[r2SCAN-D4//ωB97X-D3(BJ)] reaction of RhCl(PF3)2 with HI to form RhI(PF3)2 and HCl in the gas phase (remark: the same calculation in ωB97M-V missed its lab check on transition metals' reaction enthalpies): reaction enthalpy at 298 K = -30.4 kJ/mol
[LAK on r2SCAN geometries] low-density amorphous InGaZnO4 (5.53 g/cm³), O atom (bonded to 1 In and 3 Zn at 1.93 to 2.10 Å), quenched, defect-free, sample ID 3 (remark: such values missed their lab check; a learned potential made the glass): quadrupole coupling C_Q of ¹⁷O = 1.80 MHz